AsPdY (space group P63mc) was studied in r²SCAN, where its ΔH_f equals -1.3 eV/atom. Within r²SCAN+rVV10, C8H16Cl2S2Se (space group C2/c) is found to have a ΔH_f of -0.2 eV/atom.